{"compound": "[GeF₅(OH)]²⁻(aq)", "system": "octahedral, singlet", "method": "B3LYP-D4/C-PCM with 12 explicit outer waters", "average germanium–fluorine bond length [Å]": 1.848, "d_avg(Ge–OH) [Å]": 1.837, "nHB donated to outer-shell waters": 1, "number of solute–outer water hydrogen bonds with the solute as acceptor": 7}
{"compound": "[GeF(OH)₄]⁻(aq)", "system": "trigonal bipyramidal, singlet", "method": "B3LYP-D4/C-PCM with 12 explicit outer waters", "average germanium–fluorine bond length [Å]": 1.889, "d_avg(Ge–OH) [Å]": 1.828, "nHB donated to outer-shell waters": 4, "number of solute–outer water hydrogen bonds with the solute as acceptor": 6}
{"compound": "aqueous [GeF3(OH)(H2O)2]", "system": "octahedral, singlet", "method": "B3LYP-D4/C-PCM with 12 explicit outer waters", "average germanium–fluorine bond length [Å]": 1.826, "d_avg(Ge–OH) [Å]": 1.836, "mean Ge–O(aqua) distance [Å]": 1.962, "nHB donated to outer-shell waters": 4, "number of solute–outer water hydrogen bonds with the solute as acceptor": 3}